We ran r2SCAN+U on TiAl2CoO6 [R-3m] and found that its heat of formation is -2.77 eV/atom.
We ran PBEsol+DMFT at 600 K with a fixed double counting, paramagnetic on Heusler SnTiPd2 [Fm-3m] (double counting: fixed, bands: pbesol, kelvin: 600) and found that its charge gap of the paramagnetic DMFT solution is 0.0 eV, its mass enhancement m*/m from DFT+DMFT is 1.23, its DMFT Sommerfeld coefficient Cel/T per formula unit is 6.2 mJ/(mol K²), its max. long-lived local moment mz (DMFT, PM phase) is 0.23 Bohr magnetons and its largest unscreened (instantaneous) local moment along one axis within DMFT is 1.64 Bohr magnetons.